Simulation summary

| Compound | Symmetry | System | lab value | Theory | Remark | Result |
|---|---|---|---|---|---|---|
| RhTe₆Cl₃ | R-3c, #167 | - | - | HSE06 hybrid DFT | - | computed electronic band gap 0.56 eV |
| CsYZnSe3 | Cmcm | - | - | r2SCAN meta-GGA | - | magnetization M 0.00 μB per atom |
| RbTl2VO4 | Imm2 | - | - | r²SCAN+rVV10 | - | E_form -1.90 eV per atom |
| Mg3Fe9Cr4O24 | P1 | - | - | r2SCAN meta-GGA | the magnetic order is undecided | magnetization M 0.30 μB per atom |
| KMoF4 | C2/c | - | - | HSE06 hybrid DFT | - | computed minimum direct energy gap 3.74 eV; calculated density 3.49 g cm⁻³ |
| Eu₄H₃Cl₅ | P-42m, #111 | - | - | r2SCAN meta-GGA | - | maximum atomic magnetic moment μ_max 6.74 μ_B; magnetization 1.31 T; energy of the lowest non-ferromagnetic order relative to the ferromagnetic state 1 meV per magnetic atom |
| Li₂AgBiO₄ | C2/c, #15 | - | - | r2SCAN meta-GGA | - | E_form -1.18 eV per atom |
| EuAs₂O₄ | C2/m, #12 | - | - | r2SCAN meta-GGA | - | computed minimum direct energy gap 0.29 eV |
| Rb₄SnO₄ | P-1, #2 | - | - | r2SCAN meta-GGA | - | E_form -1.62 eV per atom |
| KCrH₃ | Pm-3m, #221 | - | - | r2SCAN meta-GGA | - | calculated density 2.66 g cm⁻³; energy relative to competing phases 57 meV/atom; cohesion energy 2.43 eV per atom; N(E_F) 0.11 per eV per atom |
| LiNi₂As₂ | I4/mmm, #139 | - | - | r2SCAN meta-GGA | - | E_form -0.40 eV per atom |
| CaC2-type strontium carbide | - | - | formation enthalpy = -84.5 kJ/mol (tetragonal, 298 K) | r2SCAN meta-GGA | - | E_form -0.14 eV per atom |
| ZrI3 | Pmmn | - | ZrI3 (phase not stated): formation enthalpy = -397.48 kJ/mol (298 K) | r²SCAN+rVV10 | - | E_form -1.11 eV per atom |
| OsBe | Pm-3m, #221 | - | - | r2SCAN meta-GGA | - | shear modulus G 138 GPa; Young's modulus of elasticity 354 GPa |
| KPtGa₂ | R-3m, #166 | - | - | r²SCAN+rVV10 | - | mean atomic volume 23.9 A^3/atom |
| germane (GeH₄) | P2₁/c, #14 | - | - | r²SCAN+D4 | - | E_form 0.10 eV per atom |
| YFe₂Co₃ | P6/mmm, #191 | transition: Curie | - | LDA linear response | - | linear-response Curie–Weiss temperature Θ_CW 1486 K; magnon bandwidth from linear-response theory 764 meV; magnon stiffness (linear response) 434 meV Å² |
| barium titanium selenide (BaTiSe₃) | Cmc2₁, #36 | - | - | r2SCAN meta-GGA | - | magnetization M 0.00 μB per atom |
| thallium cadmium triiodide (TlCdI₃) | Pnma, #62 | - | - | r2SCAN meta-GGA | - | E_form -0.74 eV per atom |
| Ca3Bi2 | Cmc21 | - | - | r²SCAN+rVV10 | - | computed minimum direct energy gap 0.91 eV |
| alpha-ditungsten carbide | P-3m1, #164 | - | - | r2SCAN meta-GGA | - | magnetization M 0.00 μB per atom |
| NaMoO₃ | P-1, #2 | - | - | r²SCAN+U | - | magnetization M 0.20 μB per atom |
| NiCrO4 | Cmcm | - | - | r²SCAN+U | - | computed energy gap E_g of the lithium-filled host 0.58 eV |
| RbK₂FeF₆ | Fm-3m, #225 | start: r²SCAN | - | spin-polarised G0W0@r²SCAN | - | lowest empty d level relative to the conduction band minimum (G0W0 on top of r²SCAN) 0.00 eV |